{"formula": "PbCdSeTe", "sg": "R3m", "case": "under uniaxial strain of -0.8% in the [0001] direction", "xc": "revTPSS", "energy relative to the unstrained cell [meV/atom]": 0.213, "uniaxial stress, positive in tension [GPa]": -0.301}
{"formula": "In3GaPAs3", "sg": "R3m", "case": "under uniaxial strain of +3% in the [11-20] direction", "xc": "PET-OMAD-S+D3(BJ) (machine-learned potential)", "energy relative to the unstrained cell [meV/atom]": 4.643, "uniaxial stress, positive in tension [GPa]": 1.975}
{"formula": "Al2PSb", "sg": "R3m", "case": "-1% (0001) biaxial strain", "xc": "LDA", "energy relative to the unstrained cell [meV/atom]": 2.234, "mean in-plane stress, positive in tension [GPa]": -1.527}
{"formula": "Co4Hf4Si7", "sg": "I4/mmm", "case": "-3% (001) biaxial strain, out-of-plane dimension fixed", "xc": "PET-MAD-S 1.6 (machine-learned potential)", "energy relative to the unstrained cell [meV/atom]": 36.78, "mean in-plane stress, positive in tension [GPa]": -15.66}
{"formula": "Zn2SnSiO6", "sg": "R3", "case": "+1% (0001) biaxial strain", "xc": "MACE-MPA-0+D3(BJ) (machine-learned potential)", "energy relative to the unstrained cell [meV/atom]": 2.597, "mean in-plane stress, positive in tension [GPa]": 3.957}
{"formula": "ZrTiO4", "sg": "Cmmm", "case": "+0.75% shear strain between [100] and [001]", "xc": "PBE", "energy relative to the unstrained cell [meV/atom]": 0.248, "shear stress [GPa]": 0.961}
{"formula": "SnGe3", "sg": "P-6m2", "case": "+2% biaxial strain in the (0001) plane", "xc": "PET-MAD-S 1.6+D3(BJ) (machine-learned potential)", "energy relative to the unstrained cell [meV/atom]": 7.170, "mean in-plane stress, positive in tension [GPa]": 2.179}
{"formula": "HgZn3S4", "sg": "P3m1", "case": "+1.5% (0001) biaxial strain, out-of-plane dimension fixed", "xc": "PET-OMat-S (machine-learned potential)", "energy relative to the unstrained cell [meV/atom]": 4.043, "mean in-plane stress, positive in tension [GPa]": 1.944}
{"formula": "Ga2SeS", "sg": "P63mc", "case": "-1% (0001) biaxial strain", "xc": "PET-MAD-S 1.6+D3(BJ) (machine-learned potential)", "energy relative to the unstrained cell [meV/atom]": 1.988, "mean in-plane stress, positive in tension [GPa]": -1.421}
{"formula": "SiC", "sg": "P63/mmc", "case": "+2% uniaxial strain along [11-20]", "xc": "CHGNet 0.3.0 (machine-learned potential)", "energy relative to the unstrained cell [meV/atom]": 4.401, "uniaxial stress, positive in tension [GPa]": 9.161}
{"formula": "Cd7Sn", "sg": "P4/mmm", "case": "[001]–[100] shear strain: +4.5%", "xc": "MACE-MPA-0 (machine-learned potential)", "energy relative to the unstrained cell [meV/atom]": -0.359, "shear stress [GPa]": -0.102}
{"formula": "TiV2NbO8", "sg": "Cmm2", "case": "uniaxial [001] strain of -3%, laterally clamped", "xc": "PET-OMat-S (machine-learned potential)", "energy relative to the unstrained cell [meV/atom]": 11.37, "uniaxial stress, positive in tension [GPa]": -11.39}
{"formula": "YSc2InN4", "sg": "I-4m2", "case": "under uniaxial strain of -3% in the [110] direction", "xc": "PET-OMat-S (machine-learned potential)", "energy relative to the unstrained cell [meV/atom]": 10.71, "uniaxial stress, positive in tension [GPa]": -9.251}
{"formula": "SnSiO4", "sg": "Cmmm", "case": "under uniaxial strain of -0.5% in the [100] direction", "xc": "PBE+D3", "energy relative to the unstrained cell [meV/atom]": 0.309, "uniaxial stress, positive in tension [GPa]": -1.922}
{"formula": "Si3GeN4SeO", "sg": "P1", "case": "+1.5% biaxial strain in the (100) plane, other dimensions held", "xc": "CHGNet 0.3.0+D3(BJ) (machine-learned potential)", "energy relative to the unstrained cell [meV/atom]": 3.988, "mean in-plane stress, positive in tension [GPa]": 3.357}
{"formula": "Fe2GaAs", "sg": "P21", "case": "-1% (001) biaxial strain", "xc": "MACE-MPA-0 (machine-learned potential)", "energy relative to the unstrained cell [meV/atom]": 1.579, "mean in-plane stress, positive in tension [GPa]": -2.004}